Computed values

* Al(CH3)ClI adsorbed on Al-terminated Al3Ti(110): rev-vdW-DF2 (remark: some starts fell apart, so it may be short-lived) intramolecular Al–Cl bond length of the adsorbed species 2.43 Å, intramolecular Al–I bond length of the adsorbed species 2.92 Å